bare (0001) surface of β-Si$_{3}$N$_{4}$ in a reconstructed form, one impact of a neutral 25 eV O atom, incident along the normal, on a line that passes 1.78 Å from N 0.8 Å below the top and 0.46 Å from Si 1.9 Å below the top, slab at 0 K / r2SCAN molecular dynamics (remark: not checked against measurements; one trajectory, not a mean) / relaxed depth of the O that stays, relative to the highest host atom, positive downward: -0.4 Å / count of broken slab bonds among the remaining atoms after relaxation: 1 / number of bonds created between the surviving slab atoms after relaxation: 0.00